Relaxed structures from a DFT study of an ordered monolayer of the amine C8H19N (R-NH2 → RNH2*, R = octyl) on bare Pd(111)

They can include metastable forms, forms that only their symmetry keeps from distorting, and reference structures, such as a clean host or a free molecule. Many lattices were held, and may come from another functional. Learned potentials proposed many of the starting structures, and made any amorphous part.

A slab (8 C, 19 H, 1 N and 12 Pd atoms), relaxed in rev-vdW-DF2 with the first 6 atoms held:
40
Lattice="-4.1264 2.3824 0 0 -4.7647 0 0 0 36" pbc="T T F"
Pd -2.751 -3.176 1
Pd 0 -3.176 1
Pd -1.375 -0.794 1
Pd -1.375 -3.97 3.246
Pd -2.751 -1.588 3.246
Pd 0 -1.588 3.246
Pd -1.374 -2.373 5.505
Pd -2.741 -0.006 5.499
Pd -0.01 -0.01 5.514
Pd -2.725 -3.183 7.763
Pd -4.107 -0.793 7.753
Pd -1.342 -0.803 7.846
N -1.619 -0.709 10.027
H -2.551 -0.269 10
H -0.496 -3.75 10.303
H -1.729 -1.677 10.345
C -0.679 0.067 10.851
H -3.839 1.911 10.853
H -2.152 0.85 12.222
C -1.167 0.344 12.272
H -0.012 -2.612 12.497
H -1.338 -0.608 12.81
C -0.193 -3.549 13.06
H -3.338 -1.677 13.114
H -1.652 -2.706 14.419
C -0.667 -3.208 14.472
H -3.651 0.997 14.66
H -0.835 -4.141 15.041
C -3.816 0.065 15.234
H -2.83 -0.437 15.279
H -1.12 -1.453 16.615
C -0.138 -1.963 16.652
H -3.109 -2.532 16.811
H -0.302 -2.89 17.233
H -2.285 0.794 17.412
C -3.266 1.305 17.391
H -0.531 -0.199 18.828
C -3.691 1.651 18.817
H -2.949 -2.468 19.315
H -3.808 0.742 19.429

A slab (8 C, 19 H, 1 N and 12 Pd atoms), relaxed in rev-vdW-DF2 with the first 6 atoms held:
40
Lattice="-4.1264 2.3824 0 0 -4.7647 0 0 0 36" pbc="T T F"
Pd -2.751 -3.176 1
Pd 0 -3.176 1
Pd -1.375 -0.794 1
Pd -1.375 -3.97 3.246
Pd -2.751 -1.588 3.246
Pd 0 -1.588 3.246
Pd -4.117 -2.379 5.507
Pd -1.388 -2.379 5.507
Pd -2.751 0.016 5.502
Pd -2.739 -3.139 7.834
Pd 0 -3.15 7.76
Pd -1.367 -0.766 7.763
N -2.814 1.387 10.011
H -3.673 0.821 10.054
H -2.013 0.774 10.2
H -3.627 -1.52 10.459
H -1.905 -1.683 10.822
C -2.877 -2.206 10.899
C -3.224 -2.54 12.35
H -0.076 -0.678 12.368
H -2.02 0.432 12.518
H -3.373 -1.594 12.905
C -2.193 -3.395 13.08
H -1.221 -2.863 13.095
H -3.599 0.513 14.479
C -2.617 1.025 14.508
H -1.449 -0.781 14.684
H -2.784 -2.804 15.076
H -0.639 -4.1 15.293
C -1.619 0.15 15.257
H -3.035 -0.717 16.649
C -2.054 -0.205 16.679
H -0.895 -2.016 16.831
H -2.215 0.723 17.26
C -1.047 -1.087 17.411
H -0.068 -0.576 17.423
C -1.461 -1.431 18.84
H -2.427 -1.966 18.86
H -0.714 -2.073 19.334
H -1.577 -0.52 19.451

A slab (8 C, 19 H, 1 N and 12 Pd atoms), relaxed in rev-vdW-DF2 with the first 6 atoms held:
40
Lattice="-4.1264 2.3824 0 0 -4.7647 0 0 0 36" pbc="T T F"
Pd -2.751 -3.176 1
Pd 0 -3.176 1
Pd -1.375 -0.794 1
Pd -1.375 -3.97 3.246
Pd -2.751 -1.588 3.246
Pd 0 -1.588 3.246
Pd -1.373 -2.395 5.507
Pd -2.766 -0.013 5.501
Pd -0.01 0.004 5.513
Pd -0.03 -3.199 7.847
Pd -1.399 -0.815 7.765
Pd -2.768 1.571 7.756
N -3.941 -0.662 10.042
H -3.083 -0.091 10.031
H -3.114 -2.558 10.218
H -0.591 -2.462 10.37
C -3.765 -1.897 10.827
H -0.623 -0.016 10.874
H -2.196 -1.187 12.132
C -3.179 -1.692 12.224
H -2.967 -2.688 12.661
H -0.119 -2.269 12.793
C -4.062 -0.903 13.191
H -0.93 -3.772 13.256
H -2.459 -0.317 14.522
C -3.456 -0.797 14.59
H -3.269 -1.816 14.981
H -0.362 -1.381 15.217
H -1.196 -2.88 15.641
C -0.193 -2.411 15.588
H -2.714 0.512 16.935
C -3.707 0.023 16.987
H -3.512 -1.011 17.334
H -0.629 -0.602 17.689
C -0.442 -1.64 18.023
H -1.436 -2.124 18.066
C -3.937 0.749 19.415
H -2.962 1.265 19.406
H -3.762 -0.279 19.773
H -0.452 -1.125 20.152

A slab (16 C, 38 H, 2 N and 28 Pd atoms), relaxed in rev-vdW-DF2 with the first 14 atoms held:
84
Lattice="-9.6282 2.3824 0 0 -4.7647 0 0 0 36" pbc="T T F"
Pd -5.502 -3.176 1
Pd -2.751 -3.176 1
Pd 0 -3.176 1
Pd -6.877 -0.794 1
Pd -4.126 -0.794 1
Pd -1.375 -0.794 1
Pd -8.253 1.589 1
Pd -1.375 -3.97 3.246
Pd -8.253 -1.588 3.246
Pd -5.502 -1.588 3.246
Pd -2.751 -1.588 3.246
Pd 0 -1.588 3.246
Pd -6.877 0.795 3.246
Pd -4.126 0.795 3.246
Pd -6.872 -2.385 5.503
Pd -4.138 -2.389 5.507
Pd -1.382 -2.387 5.503
Pd -8.255 -0.008 5.483
Pd -5.501 0.016 5.527
Pd -2.738 -0.018 5.518
Pd -0.007 -0.014 5.496
Pd -9.623 -0.814 7.746
Pd -2.776 -3.183 7.763
Pd -6.914 -0.808 7.763
Pd -4.14 -0.802 7.772
Pd -1.396 -0.794 7.83
Pd -8.268 1.573 7.757
Pd -5.534 -3.205 7.856
N -5.509 -2.798 10.007
H -4.693 -2.169 9.969
H -0.226 -1.505 10.013
N -1.181 -1.122 9.959
H -6.343 -2.212 10.143
H -1.841 -1.898 10.094
H -4.789 0.103 10.637
H -0.604 -4.04 10.719
H -2.357 0.442 10.687
H -7.273 -0.042 10.765
C -1.385 -0.029 10.925
C -5.37 0.943 11.061
C -6.715 0.455 11.585
H -4.788 -3.407 11.909
H -7.319 1.334 11.893
H -2.48 -2.329 12.126
C -1.336 -0.495 12.38
H -5.989 -1.383 12.478
H -0.365 -0.996 12.566
H -3.446 -0.926 12.603
H -8.497 -1.388 12.791
C -2.477 -1.434 12.778
C -6.53 -0.469 12.791
H -1.354 -4.37 13.038
C -7.826 -0.865 13.499
H -5.869 0.032 13.526
H -8.364 0.052 13.812
H -3.531 -3.711 14.003
C -2.393 -1.886 14.237
H -7.072 -2.681 14.406
H -1.423 -2.393 14.408
H -4.501 -2.309 14.467
C -3.533 -2.814 14.653
C -7.567 -1.743 14.727
H -2.387 -0.995 14.894
H -9.539 2.141 14.906
H -6.838 -1.23 15.385
C -8.814 -2.083 15.542
H -9.318 -1.146 15.85
H -4.595 -0.312 15.877
C -3.466 -3.252 16.116
H -2.501 -3.763 16.306
H -5.576 1.097 16.288
C -4.619 0.592 16.514
H -8.007 0.907 16.481
H -3.469 -2.358 16.769
C -8.515 1.842 16.787
H -0.859 -1.452 16.99
H -7.792 -2.38 17.425
C -0.139 -0.877 17.596
H -0.649 0.04 17.935
C -4.59 0.188 17.988
H -5.423 -0.487 18.24
H -3.65 -0.33 18.241
H -9.527 0.908 18.489
H -4.666 1.073 18.641

A slab (16 C, 38 H, 2 N and 28 Pd atoms), relaxed in rev-vdW-DF2 with the first 14 atoms held:
84
Lattice="-6.8773 2.3824 0 1.3755 -7.1471 0 0 0 36" pbc="T T F"
Pd -1.375 -5.558 1
Pd -5.502 -3.176 1
Pd -2.751 -3.176 1
Pd 0 -3.176 1
Pd -4.126 -0.794 1
Pd -1.375 -0.794 1
Pd -5.502 1.589 1
Pd 0 -6.353 3.246
Pd -4.126 -3.97 3.246
Pd -1.375 -3.97 3.246
Pd -5.502 -1.588 3.246
Pd -2.751 -1.588 3.246
Pd 0 -1.588 3.246
Pd -4.126 0.795 3.246
Pd -2.76 -4.758 5.484
Pd -0.001 -4.744 5.5
Pd -4.123 -2.379 5.482
Pd -5.508 0.01 5.506
Pd -2.736 0.002 5.495
Pd -0.012 0.003 5.522
Pd -1.362 -2.367 5.567
Pd -1.397 -5.536 7.736
Pd -4.128 -0.776 7.729
Pd -5.489 -3.161 7.762
Pd -2.776 -3.172 7.772
Pd 0.009 -3.155 7.842
Pd -5.496 1.617 7.794
Pd -1.4 -0.757 7.883
N 0.281 -3.479 9.988
H -5.88 -1.84 9.962
N -1.467 -0.513 10.088
H 0.264 -6.7 10.175
H -1.266 -4.848 10.205
H -1.744 -3.19 10.439
H -3.195 -1.642 10.439
H -0.737 -1.134 10.449
H -6.154 -0.265 10.398
H -3.423 0.103 10.464
C -0.942 -3.905 10.69
C -2.745 -0.701 10.807
C -0.813 -4.064 12.197
C -2.627 -0.727 12.333
H -2.553 -5.335 12.389
H -0.071 -4.851 12.439
H -2.897 -3.617 12.543
H -0.415 -3.13 12.644
H -4.38 -1.966 12.583
H -1.892 -1.499 12.632
H -4.701 -0.238 12.721
H -2.225 0.235 12.701
C -2.165 -4.397 12.827
C -3.972 -1.024 13
C -2.11 -4.515 14.346
C -3.91 -1.137 14.525
H -1.382 -5.301 14.628
H -5.239 1.386 14.585
H -4.188 -4.033 14.704
H -5.663 -2.39 14.72
H -1.703 -3.576 14.768
H -3.186 -1.924 14.807
H -5.997 -0.666 14.851
C -3.46 -4.815 14.992
H -3.513 -0.198 14.952
C -5.271 -1.448 15.151
C -3.382 -4.905 16.514
C -5.26 -1.56 16.675
H -2.646 -5.682 16.798
H -0.137 -5.195 16.798
H -6.499 0.994 16.802
H -5.452 -4.427 16.919
H -2.974 -3.956 16.915
H -0.475 -3.472 16.923
H -4.544 -2.343 16.985
H -4.88 -0.619 17.113
C 0.235 -4.255 17.249
C -6.092 1.943 17.194
C -5.961 1.865 18.715
C 0.203 -4.371 18.771
H -5.252 1.074 19.01
H 0.873 -5.17 19.125
H -0.812 -4.603 19.134
H -4.204 -4.333 19.126
H -0.048 -0.731 19.202
H 0.522 -3.433 19.25

A slab (16 C, 38 H, 2 N and 28 Pd atoms), relaxed in rev-vdW-DF2 with the first 14 atoms held:
84
Lattice="-9.6282 2.3824 0 0 -4.7647 0 0 0 36" pbc="T T F"
Pd -5.502 -3.176 1
Pd -2.751 -3.176 1
Pd 0 -3.176 1
Pd -6.877 -0.794 1
Pd -4.126 -0.794 1
Pd -1.375 -0.794 1
Pd -8.253 1.589 1
Pd -1.375 -3.97 3.246
Pd -8.253 -1.588 3.246
Pd -5.502 -1.588 3.246
Pd -2.751 -1.588 3.246
Pd 0 -1.588 3.246
Pd -6.877 0.795 3.246
Pd -4.126 0.795 3.246
Pd -9.614 -2.382 5.477
Pd -6.857 -2.364 5.512
Pd -4.106 -2.381 5.516
Pd -1.379 -2.377 5.5
Pd -8.229 0.005 5.488
Pd -5.502 0.001 5.533
Pd -2.742 0.016 5.51
Pd -9.601 -0.764 7.718
Pd -5.471 -3.138 7.778
Pd -2.702 -3.123 7.842
Pd -4.095 -0.761 7.782
Pd -1.323 -0.761 7.759
Pd -8.24 1.609 7.751
Pd -6.835 -0.75 7.857
H -7.885 -1.816 9.878
H -3.339 0.468 9.92
N -2.849 -3.389 9.991
N -7.362 -0.931 9.976
H -8.054 -0.183 10.117
H -3.533 -2.685 10.292
H -0.908 -4.044 10.408
H -0.742 -1.586 10.506
H -5.486 0.914 10.642
H -5.515 -1.585 10.685
C -1.706 -3.476 10.919
C -6.37 -0.995 11.06
C -1.192 -2.118 11.369
C -5.902 0.375 11.515
H -2.047 -1.501 11.711
H -2.009 -4.049 11.818
H -6.792 -1.534 11.934
H -6.775 0.96 11.86
H -8.97 -0.51 12.189
H -4.008 -0.328 12.282
H -8.791 1.995 12.382
C -0.203 -2.286 12.526
H -3.914 -2.597 12.592
C -4.891 0.228 12.654
C -9.316 1.391 13.148
C -4.419 -3.251 13.326
H -0.687 -2.882 13.323
H -5.333 -0.421 13.436
H -0.544 -0.375 13.481
H -5.294 -2.681 13.691
H -7.531 0.514 14.004
H -2.623 0.615 14.13
H -7.323 -1.762 14.316
C -8.394 1.122 14.337
C -3.477 -3.545 14.494
H -2.395 -1.669 14.499
C -7.878 -2.39 15.039
H -8.932 0.493 15.071
C -2.939 -2.313 15.216
H -4.002 0.575 15.225
H -8.735 -1.773 15.374
H -3.783 -1.706 15.593
H -6.131 1.442 15.898
H -1.177 -3.287 15.995
C -6.982 -2.705 16.238
H -5.896 -0.817 16.249
C -2.014 -2.674 16.38
H -0.907 -0.798 16.439
C -6.458 -1.46 16.947
H -7.545 1.434 16.955
H -2.563 -3.322 17.087
C -1.461 -1.461 17.123
H -7.286 -0.857 17.353
H -2.274 -0.867 17.571
H -5.789 -1.716 17.784
H -0.776 -1.756 17.933

A slab (8 C, 19 H, 1 N and 16 Pd atoms), relaxed in rev-vdW-DF2 with the first 8 atoms held:
44
Lattice="-5.5019 0 0 0 -4.7647 0 0 0 36" pbc="T T F"
Pd -2.751 -3.176 1
Pd 0 -3.176 1
Pd -4.126 -0.794 1
Pd -1.375 -0.794 1
Pd -4.126 -3.97 3.246
Pd -1.375 -3.97 3.246
Pd -2.751 -1.588 3.246
Pd 0 -1.588 3.246
Pd -4.132 -2.407 5.51
Pd -1.369 -2.408 5.502
Pd -5.498 -0.007 5.525
Pd -2.75 -0.025 5.484
Pd -5.482 -3.234 7.85
Pd -2.742 -3.222 7.762
Pd -4.098 -0.842 7.767
Pd -1.383 -0.833 7.752
H -1.126 -2.456 9.935
N -0.202 -2.912 9.979
H -5.007 -2.189 10.193
H -3.843 -0.203 10.392
H -0.812 -0.049 10.583
C -0.185 -3.995 10.979
C -4.278 -4.479 11.293
H -3.63 -3.602 11.497
H -0.66 -3.639 11.917
H -2.385 -1.646 12.111
H -4.905 -1.528 12.314
C -4.268 -0.642 12.509
C -2.878 -1.104 12.944
H -2.245 -0.218 13.145
H -4.75 -0.124 13.362
H -0.99 -2.937 13.917
H -3.52 -2.897 13.976
C -2.92 -1.991 14.19
C -1.545 -2.402 14.713
H -0.949 -1.496 14.936
H -3.466 -1.456 14.993
H -5.167 -4.246 15.7
H -2.207 -4.189 15.736
C -1.609 -3.286 15.96
C -0.228 -3.694 16.473
H -5.13 -2.809 16.745
H -2.158 -2.749 16.757
H -0.297 -4.339 17.362

A slab (8 C, 19 H, 1 N and 16 Pd atoms), relaxed in rev-vdW-DF2 with the first 8 atoms held:
44
Lattice="2.7509 4.7647 0 -2.7509 4.7647 0 0 0 36" pbc="T T F"
Pd 0 1.589 1
Pd -1.375 3.971 1
Pd 1.376 3.971 1
Pd 0 6.354 1
Pd 0 3.177 3.246
Pd -1.375 5.559 3.246
Pd 1.376 5.559 3.246
Pd 0 7.942 3.246
Pd 0.003 0.011 5.508
Pd -1.366 2.386 5.516
Pd 1.366 2.383 5.52
Pd 0.002 4.775 5.5
Pd -1.366 3.994 7.774
Pd 1.383 3.996 7.759
Pd 0.011 6.378 7.78
Pd 0.014 1.63 7.856
H 0.078 0.246 9.943
N -0.07 1.265 9.997
H 1.698 6.185 10.253
H 0.396 3.943 10.494
H -0.901 6.698 10.478
C 0.856 1.889 10.962
C 0.412 3.281 11.385
H -0.632 3.235 11.762
H -1.808 6.011 11.862
H -0.397 8.696 12.094
H 0.838 5.941 12.295
C 1.321 3.83 12.487
C 0.869 5.164 13.083
H 1.388 3.086 13.305
H -0.174 5.063 13.443
H 0.055 0.934 13.889
H -1.41 2.986 14.026
C 1.756 5.636 14.236
C 1.341 6.984 14.825
H 1.751 4.87 15.036
H 0.296 6.922 15.186
H 0.536 2.738 15.61
H -0.917 4.818 15.769
C -0.509 2.684 15.971
C -0.926 4.037 16.547
H -0.514 1.92 16.771
H -1.948 3.994 16.958
H -0.254 4.361 17.357

A slab (8 C, 19 H, 1 N and 16 Pd atoms), relaxed in rev-vdW-DF2 with the first 8 atoms held:
44
Lattice="-5.5019 0 0 0 -4.7647 0 0 0 36" pbc="T T F"
Pd -2.751 -3.176 1
Pd 0 -3.176 1
Pd -4.126 -0.794 1
Pd -1.375 -0.794 1
Pd -4.126 -3.97 3.246
Pd -1.375 -3.97 3.246
Pd -2.751 -1.588 3.246
Pd 0 -1.588 3.246
Pd -4.132 -2.396 5.518
Pd -1.362 -2.397 5.505
Pd -5.492 -0.002 5.509
Pd -2.745 -0.011 5.485
Pd -1.367 -0.798 7.75
Pd -5.463 -3.161 7.849
Pd -2.725 -3.176 7.764
Pd -4.082 -0.79 7.767
H -1.107 -3.932 9.937
N -0.184 -3.473 9.982
H -4.987 -4.194 10.198
H -3.841 -1.398 10.396
H -0.808 -1.577 10.589
C -0.173 -2.391 10.983
C -4.268 -1.897 11.294
H -3.611 -2.769 11.488
H -0.641 -2.752 11.923
H -2.391 -4.717 12.119
H -4.909 -0.099 12.337
C -4.261 -0.979 12.519
C -2.872 -0.507 12.95
H -2.229 -1.389 13.136
H -4.731 -1.513 13.369
H -0.996 -3.431 13.932
H -3.521 -3.495 14.006
C -2.914 -4.4 14.206
C -1.538 -3.985 14.724
H -0.932 -0.124 14.926
H -3.451 -0.183 15.006
H -5.172 -2.132 15.721
H -2.21 -2.223 15.783
C -1.598 -3.122 15.986
C -0.217 -2.706 16.49
H -5.104 -3.587 16.738
H -2.132 -3.678 16.78
H -0.284 -2.077 17.391
